With r2SCAN, we obtain for CuB4O7 (space group Cmcm) a rms displacement at 298 K (Cu, a) of 0.055 Å, a rms displacement at 298 K (Cu, b) of 0.078 Å, a rms displacement at 298 K (Cu, c) of 0.052 Å, a rms displacement at 298 K (B, a) of 0.056 Å, a rms displacement at 298 K (B, b) of 0.058 Å and a rms displacement at 298 K (B, c) of 0.056 Å.